DFT results

Compound; System; Theory; Remark; Result
anti-aligned MgCl2-on-PtSe2 bilayer in the AbC BaC registry; stacking listed bottom to top, anions in uppercase, layers strained to a common in-plane lattice constant; HSE06-D3(BJ) on r2SCAN+rVV10 geometries; not checked against measurements; potential step (top vacuum minus bottom vacuum) 125.9 mV
SnSe2-supported ZrSSe layer (Se-Zr-S bottom to top) in the registry halfway between AbC AcB and AbC BaC; stacking listed bottom to top, anions in uppercase, layers strained to a common in-plane lattice constant; HSE06-D3(BJ) on r2SCAN+rVV10 geometries; not checked against measurements; potential step (top vacuum minus bottom vacuum) 57.5 mV
a parallel bilayer of GaSe-type AlSe on PtSe2 in AbC AbbA stacking; sites lettered from the bottom, anions in capitals, strained to a common lattice; rev-vdW-DF2; not checked against measurements; "potential step (top vacuum minus bottom vacuum) 282.9 mV; interlayer shear mode of rigid layers 16.6 cm-1; layer-breathing mode (LBM) frequency for rigid layers 25.8 cm-1"
bilayer of SnSSe (S-Sn-Se from the bottom) in AbC CbA stacking; stacking order: bottom → top, anions: uppercase; rev-vdW-DF2; not checked against measurements; potential step (top vacuum minus bottom vacuum) 667.5 mV
parallel heterobilayer of MgCl2 on HfS2 with AbC AbC stacking; stacking listed bottom to top, anions in uppercase, layers strained to a common in-plane lattice constant; HSE06-D3(BJ) on r2SCAN+rVV10 geometries; not checked against measurements; potential step (top vacuum minus bottom vacuum) 67.5 mV
HfSe2-supported ZrSSe layer (Se-Zr-S bottom to top) in the registry halfway between AbC AcB and AbC BaC; stacking listed bottom to top, anions in uppercase, layers strained to a common in-plane lattice constant; optB86b-vdW; not checked against measurements; potential step (top vacuum minus bottom vacuum) -0.2 mV
bilayer of GaSe-type Ga2SSe (Se-Ga-Ga-S from the bottom) on SnS2 in AbC BaaB stacking; stacking listed bottom to top, anions in uppercase, layers strained to a common in-plane lattice constant; optB86b-vdW; not checked against measurements; "potential step (top vacuum minus bottom vacuum) -206.5 mV; interlayer shear mode of rigid layers 15.4 cm-1; layer-breathing mode (LBM) frequency for rigid layers 29.0 cm-1"
bilayer of GaSe-type GaInSe2 (Se-Ga-In-Se from the bottom) midway between AbbA BaaB and AbbA CbbC stacking; stacking order: bottom → top, anions: uppercase; optB86b-vdW; not checked against measurements; potential step (top vacuum minus bottom vacuum) -393.4 mV
a bilayer of GaSe-type Ga2SSe (S-Ga-Ga-Se from the bottom) on PtSe2 midway between AbC AbbA and AbC BccB stacking; sites lettered from the bottom, anions in capitals, strained to a common lattice; HSE06-D3(BJ) on r2SCAN+rVV10 geometries; not checked against measurements; potential step (top vacuum minus bottom vacuum) 290.6 mV
vertically stacked bilayer of SnSSe over HfSe2 (SnSSe ordered Se-Sn-S from below) in AbC BcA stacking; stacking listed bottom to top, anions in uppercase, layers strained to a common in-plane lattice constant; HSE06-D3(BJ) on r2SCAN+rVV10 geometries; not checked against measurements; potential step (top vacuum minus bottom vacuum) -379.9 mV
a bilayer of GaSe-type Ga2SeTe (Te-Ga-Ga-Se from the bottom) on SnSe2 in AbC BccB stacking; sites lettered from the bottom, anions in capitals, strained to a common lattice; optB86b-vdW; "not checked against measurements; rough, as the gap is nearly or fully closed"; "potential step (top vacuum minus bottom vacuum) 137.6 mV; interlayer shear mode of rigid layers 14.4 cm-1; layer-breathing mode (LBM) frequency for rigid layers 25.6 cm-1"
parallel bilayer of H-WTe2 on PtS2 in AbC BcB stacking; stacking listed bottom to top, anions in uppercase, layers strained to a common in-plane lattice constant; HSE06-D3(BJ) on r2SCAN+rVV10 geometries; not checked against measurements; potential step (top vacuum minus bottom vacuum) 205.9 mV
bilayer of H-WSeTe (Se-W-Te from the bottom) in AbA BaB stacking; stacking order: bottom → top, anions: uppercase; r2SCAN+rVV10; not checked against measurements; "potential step (top vacuum minus bottom vacuum) 1404.7 mV; Δne transferred from the lower to the upper layer 3.03 ×10¹² cm⁻²"
antiparallel bilayer of CdI2-type ZnCl2 on PtS2 with AbC AcB stacking; stacking listed bottom to top, anions in uppercase, layers strained to a common in-plane lattice constant; HSE06-D3(BJ) on r2SCAN+rVV10 geometries; not checked against measurements; potential step (top vacuum minus bottom vacuum) 148.8 mV
a bilayer of HfSSe (Se-Hf-S from the bottom) on SnS2 in AbC BcA stacking; sites lettered from the bottom, anions in capitals, strained to a common lattice; HSE06-D3(BJ) on r2SCAN+rVV10 geometries; not checked against measurements; potential step (top vacuum minus bottom vacuum) 90.6 mV
bilayer of ZrSSe (Se-Zr-S from the bottom) on GaSe midway between AbbA BcA and AbbA CaB stacking; stacking listed bottom to top, anions in uppercase, layers strained to a common in-plane lattice constant; rev-vdW-DF2; not checked against measurements; potential step (top vacuum minus bottom vacuum) -27.8 mV
bilayer of GaSe-type GaInSe2 (Se-In-Ga-Se from the bottom) on SnSe2 in AbC CbbC stacking; stacking listed bottom to top, anions in uppercase, layers strained to a common in-plane lattice constant; optB86b-vdW; not checked against measurements; potential step (top vacuum minus bottom vacuum) 254.9 mV
bilayer of GaSe-type GaInS2 (S-In-Ga-S from the bottom) on PtSe2 in AbC AccA stacking; stacking listed bottom to top, anions in uppercase, layers strained to a common in-plane lattice constant; HSE06-D3(BJ) on r2SCAN+rVV10 geometries; not checked against measurements; potential step (top vacuum minus bottom vacuum) 509.2 mV
vertically stacked bilayer of HfSSe over HfS2 (HfSSe ordered Se-Hf-S from below) in AbC BcA stacking; stacking listed bottom to top, anions in uppercase, layers strained to a common in-plane lattice constant; rev-vdW-DF2; not checked against measurements; "potential step (top vacuum minus bottom vacuum) 26.2 mV; interlayer shear mode of rigid layers 9.9 cm-1; layer-breathing mode (LBM) frequency for rigid layers 29.4 cm-1"